DFT results

Fe₇Al (space group Fm3̄m, no. 225)
functional: r²SCAN
ρ: 7.143 g/cm3
mean nearest-neighbour (NN) spacing: 2.580 angstrom
lattice parameter a: 7.297 angstrom
average of the 12 shortest interatomic distances from the Fe site: 2.580 angstrom

Ti2PtSiGe (space group Cmmm)
functional: r²SCAN
ρ: 8.558 g/cm3
mean nearest-neighbour (NN) spacing: 2.482 angstrom

Ba4Hf3SnO12 (space group P4/mmm)
functional: r²SCAN
ρ: 8.068 g/cm3
mean nearest-neighbour (NN) spacing: 2.245 angstrom
lattice parameter a: 4.161 angstrom
c lattice constant: 16.59 angstrom
average of the 4 shortest interatomic distances from the Sn site: 2.069 angstrom

MgTaCoAu (space group P4mm, no. 99)
functional: r²SCAN
ρ: 12.22 g/cm3
mean nearest-neighbour (NN) spacing: 2.650 angstrom
lattice parameter a: 2.981 angstrom
c lattice constant: 7.050 angstrom
average of the 12 shortest interatomic distances from the Co site: 2.745 angstrom

C7H4Br2S (space group P21/m)
functional: r2SCAN+D3(BJ)
ρ: 2.386 g/cm3
mean nearest-neighbour (NN) spacing: 1.310 angstrom
lattice parameter a: 4.013 angstrom
b-axis length: 14.03 angstrom
c lattice constant: 6.954 angstrom
conventional unit-cell parameter β: 95.78 deg

Ga₃Al₅N₇P (space group P3m1, no. 156)
functional: r²SCAN
ρ: 4.200 g/cm3
mean nearest-neighbour (NN) spacing: 1.936 angstrom
lattice parameter a: 3.204 angstrom
c lattice constant: 21.04 angstrom
mean distance between the Ga site and its first-shell neighbors: 1.961 angstrom

HfS5 (space group Cmcm)
functional: r2SCAN+D3(BJ)
ρ: 4.303 g/cm3
mean nearest-neighbour (NN) spacing: 2.299 angstrom
lattice parameter a: 3.472 angstrom
b-axis length: 13.07 angstrom
c lattice constant: 11.53 angstrom
average of the 8 shortest interatomic distances from the Hf site: 2.570 angstrom

MgCuF₆ (space group C2/m, no. 12)
functional: PBEsol
ρ: 3.149 g/cm3
mean nearest-neighbour (NN) spacing: 1.881 angstrom
lattice parameter a: 5.980 angstrom
b-axis length: 8.025 angstrom
c lattice constant: 5.334 angstrom
conventional unit-cell parameter β: 123.7 deg

Rb₃KSr₂Pb₂ (space group Pm, no. 6)
functional: r²SCAN
ρ: 3.401 g/cm3
mean nearest-neighbour (NN) spacing: 3.515 angstrom
lattice parameter a: 7.417 angstrom
b-axis length: 8.010 angstrom
c lattice constant: 7.476 angstrom
conventional unit-cell parameter β: 103.3 deg

Mn2Pt2Ni7 (space group C2/m)
functional: PBEsol
ρ: 11.78 g/cm3
mean nearest-neighbour (NN) spacing: 2.471 angstrom
lattice parameter a: 8.100 angstrom
b-axis length: 3.588 angstrom
c lattice constant: 9.159 angstrom
conventional unit-cell parameter β: 105.2 deg

MgCd₅Se₆ (space group C222, no. 21)
functional: HSE06
ρ: 5.140 g/cm3
mean nearest-neighbour (NN) spacing: 2.626 angstrom
lattice parameter a: 6.110 angstrom
b-axis length: 18.35 angstrom
c lattice constant: 6.110 angstrom
average of the 4 shortest interatomic distances from the Se site: 2.647 angstrom

Ag2InGaSeTe3 (space group Cm), Cm order with 67% unlike pairs
functional: r²SCAN
ρ: 5.824 g/cm3
mean nearest-neighbour (NN) spacing: 2.602 angstrom